At the optB88-vdW level, K2Sn2S5 in #15 shows a formation energy per atom of -0.86 eV/atom. According to PBE0, MgO in Fm-3m has a formation energy per atom of -2.81 eV/atom. Measurements on it find a formation enthalpy of -602 kJ/mol, or -3.12 eV/atom (298 K). At the MS2 level, KCu4AsS4 in #4 shows a formation energy per atom of -0.35 eV/atom. According to r2SCAN, MnP-type palladium monogermanide has a formation energy per atom of -0.42 eV/atom. At the PBE level, YbB6 in Pm-3m shows a formation energy per atom of -0.41 eV/atom. According to r2SCAN, B2 PdAl has a formation energy per atom of -0.89 eV/atom. Experimentally, PdAl (phase not stated) has a formation enthalpy of -180 kJ/mol, or -0.95 eV/atom. At the r2SCANh level, diopside (calcium magnesium metasilicate) in #15 shows a formation energy per atom of -3.22 eV/atom. Measurements on it find a formation enthalpy of -3206.2 kJ/mol (diopside, 298 K). According to HSE06+D3, Rb4Ge(P2Se6)2 in #29 has a formation energy per atom of -0.64 eV/atom. At the RPA level, monoclinic magnesium tungstate (r2SCAN-optimized structure) shows a formation energy per atom of -2.59 eV/atom. In experiments on it, the formation enthalpy is -1516 kJ/mol (298 K). At the r2SCAN+D4 level, alpha-VIr in #65 shows a formation energy per atom of -0.62 eV/atom. According to PBE0, Ba4Ag3Ge20 in #223 has a formation energy per atom of -0.27 eV/atom. According to revPBE, InSb2Se4Br in #12 (remark: it relaxed far from the starting structure) has a formation energy per atom of -0.40 eV/atom. At the r2SCAN+D4 level, Ba4Cu3Ge20 clathrate shows a formation energy per atom of -0.32 eV/atom. According to BLYP, B2 MgAg in #221 has a formation energy per atom of -0.30 eV/atom. In the lab, it shows a formation enthalpy of -37.6 kJ/mol (B2). At the RPBE level, barium nickel tantalate (Ba3NiTa2O9) in #164 shows a formation energy per atom of -2.54 eV/atom. According to r2SCAN, rock-salt sodium iodide has a formation energy per atom of -1.49 eV/atom. When it is measured, the formation enthalpy is -288 kJ/mol, or -1.49 eV/atom (298 K).